| crystal | space group | system | method | remark | E_f [eV] |
|---|---|---|---|---|---|
| tetragonal ordered SrAu2Ga1.5Al0.5 | P-4m2, No. 115 | neutral interstitial gallium, 30-atom cell, from the pure elements | rev-vdW-DF2 | doubtful: it includes the strain energy of another functional's geometry | 1.50 |